Calculated properties

Task: estimate the r2SCAN+rVV10+SOC result for a lead-on-tantalum substitution in TaMo6 (space group R-3, no. 148) (1/5 substitution).
Answer: N(E) within ~0.4 eV of E_F 0.554 states/eV per atom

Q: What does HSEsol give for Ca2AgCu3P4 (space group P-4m2, no. 115)?
A: The N(E) within ~0.4 eV of E_F is 0.242 states/eV per atom.

Task: estimate the HSE result for a neutral Pd-on-Sn antisite in Pd3AuSn2Sb6 (space group R-3) (24-atom cell).
Answer: N(E) within ~0.4 eV of E_F 0.309 states/eV per atom

Q: What does r2SCAN+SOC give for the neutral gallium vacancy in BaZn3Ga4 (space group P4/mmm, no. 123) (cell size N_atoms = 32)?
A: The N(E) within ~0.4 eV of E_F is 0.400 states/eV per atom.

Q: What does GGA-PBEsol give for La substituting for Ba in BaAu2In (space group R-3m) (1 in 8)?
A: The N(E) within ~0.4 eV of E_F is 0.572 states/eV per atom.

Q: What does HSE give for Ni2Zr3Ge4 (space group C2/m, no. 12)?
A: The N(E) within ~0.4 eV of E_F is 0.355 states/eV per atom.

Task: estimate the HSE result for Pt4Cu2Al9 (space group P3m1, no. 156).
Answer: N(E) within ~0.4 eV of E_F 0.161 states/eV per atom

Task: estimate the GGA-PBEsol result for Cu substituting for Fe in Sr3CaFe4O12 (space group P4/mmm) (1 in 8).
Answer: N(E) within ~0.4 eV of E_F 0.238 states/eV per atom, near-E_F spin polarization -28.41 %, total magnetic moment per cell 23.68 Bohr magnetons and largest local spin magnetic moment μ_spin 2.694 Bohr magnetons

Task: estimate the HSE result for a titanium-on-chromium substitution in WMoCrC3 (space group P-6, no. 174) (1/6 substitution).
Answer: N(E) within ~0.4 eV of E_F 0.232 states/eV per atom

Q: What does r2SCAN+rVV10 give for an iron-on-tantalum substitution (site 3 of 3) in α-pentatantalum trisilicide (dopant: Fe, 5%)?
A: The N(E) within ~0.4 eV of E_F is 0.341 states/eV per atom, the near-E_F spin polarization is -1.92 %, the total magnetic moment per cell is 3.431 Bohr magnetons and the largest local spin magnetic moment μ_spin is 2.988 Bohr magnetons.

Task: estimate the r²SCAN result for neutral platinum on the magnesium site (site 1 of 2) in Mg3Pt12Ge (space group P4/mmm, no. 123) (cell size N_atoms = 32).
Answer: N(E) within ~0.4 eV of E_F 0.730 states/eV per atom

Task: estimate the r²SCAN result for a hafnium-on-zirconium substitution in ZrTaV2Ge2 (space group P4mm, no. 99) (1/4 substitution).
Answer: N(E) within ~0.4 eV of E_F 0.441 states/eV per atom

Q: What does r2SCAN+rVV10 give for Ti6Cu4In5Pb (space group Amm2, no. 38)?
A: The N(E) within ~0.4 eV of E_F is 0.675 states/eV per atom.

Task: estimate the vdW-DF2 result for Nb3WSe8 (space group Cm, no. 8).
Answer: N(E) within ~0.4 eV of E_F 0.600 states/eV per atom

Q: What does r²SCAN give for a calcium-on-niobium substitution in D022 NbPd3 (space group I4/mmm, no. 139) (1/9 substitution)?
A: The N(E) within ~0.4 eV of E_F is 0.452 states/eV per atom.

Q: What does GGA-PBEsol give for neutral silver on the zinc site (site 3 of 3) in Ca2AgZn4Ge3 (space group P-4m2, no. 115) (cell size N_atoms = 30)?
A: The N(E) within ~0.4 eV of E_F is 0.278 states/eV per atom.